First-principles data

Ta3LaPb3O12 [R3m] / SevenNet-0 (machine-learned potential) / lowest optical phonon at the zone centre (negative if imaginary): -159.9 cm⁻¹
Cd2SSe [P-6m2], (0001) plane strained biaxially by +2.4% / SevenNet-0 (machine-learned potential) / lowest optical phonon at the zone centre (negative if imaginary): 39.85 cm⁻¹